First-principles data

With HSE06 hybrid DFT, we obtain for C on Hf's site near the interface of monoclinic HfO2(001) on amorphous SiO2 (0.4 Å into the monoclinic HfO2 from interface 2, at a site bonded to 7 O) (remark: one site in one model; includes a wider rearrangement of the stack; involves a charge at which the stack's own anions bond to each other; this method missed its lab check) a transition level above valence band of monoclinic HfO2 (+2/0) of 1.08 eV, a transition level below conduction band of monoclinic HfO2 (+2/0) of 4.60 eV, a transition level above valence band of amorphous SiO2 (+2/0) of 1.69 eV and a transition level below conduction band of amorphous SiO2 (+2/0) of 5.78 eV.